We ran AMSET (on HSE06's bands) on MgGe4S2 [R-3m] (wavelength: 850, thickness: 1500, diameter: 30, bias: 3, gap: HSE06, bands: hse06, shift: 0.22) (remark: with an input set by hand) and found that its electron mobility (μe) in the PD is 1282.9 cm²/(V s) and its photodiode hole mobility μh is 554.0 cm²/(V s).